When a shorted capacitor of polar (Pca21) Hf0.5Zr0.5O2 (001) between Mo(110) electrodes (8 cation planes thick, ordered alloy, bcc Mo strained to fit the film, abrupt single-domain model, polarization counted from cubic fluorite, with 1/2 F added for each outermost cation at its top interface, polarized toward the top interface) is calculated with LDA on r2SCAN+rVV10 geometries (remark: not checked against measurements), the shift of the top interface's electron barrier from the stoichiometric interface's is 0.33 eV.